Calculated properties

SevenNet-l3i5 (machine-learned potential) gives Li<sub>4</sub>SrCS (P-6m2) a lowest optical phonon at the zone centre (negative if imaginary) of 35.70 cm⁻¹.

GFN1-xTB (tight binding) gives ordered InAs<sub>0.5</sub>P<sub>0.5</sub> (P-4m2) (uniaxial strain ∥ [001]: +2%) a lowest optical phonon at the zone centre (negative if imaginary) of 35.29 cm⁻¹.

PBEsol predicts that TiCoCu<sub>2</sub> (P4mm) has a lowest optical phonon at the zone centre (negative if imaginary) of 157.3 cm⁻¹.

PET-MAD-S 1.6 (machine-learned potential) gives HfWSe4 (Pc) a lowest optical phonon at the zone centre (negative if imaginary) of 47.63 cm⁻¹.

PBEsol predicts that Li<sub>2</sub>TlBiCl<sub>6</sub> (Fm-3m) has a lowest optical phonon at the zone centre (negative if imaginary) of -166.6 cm⁻¹.

MACE-MPA-0 (machine-learned potential) predicts that MnAuSb (P4/nmm) (remark: not the ground state) has a lowest optical phonon at the zone centre (negative if imaginary) of -43.30 cm⁻¹.

PBEsol predicts that SrMg<sub>2</sub>N<sub>2</sub> (P4mm) has a lowest optical phonon at the zone centre (negative if imaginary) of 58.69 cm⁻¹, a mean electronic relative permittivity of 5.727 and a long-wavelength refractive index (mean over directions) of 2.393.

PBEsol predicts that a sheet of InSbSeTe2 has a lowest optical phonon at the zone centre (negative if imaginary) of 25.75 cm⁻¹.

PBEsol gives cubic SrTiO3 (Pm-3m) (+2.4% biaxial strain in the (110) plane) a lowest optical phonon at the zone centre (negative if imaginary) of -199.5 cm⁻¹.

CHGNet 0.3.0 (machine-learned potential) predicts that La<sub>2</sub>TiMnO<sub>6</sub> (P4/mmm) has a lowest optical phonon at the zone centre (negative if imaginary) of -167.1 cm⁻¹.

PBEsol predicts that MoPt2-type WPt<sub>2</sub> has a lowest optical phonon at the zone centre (negative if imaginary) of 111.8 cm⁻¹.

PBEsol gives ordered Ga<sub>0.25</sub>Al<sub>0.75</sub>As (Amm2) a lowest optical phonon at the zone centre (negative if imaginary) of 62.07 cm⁻¹.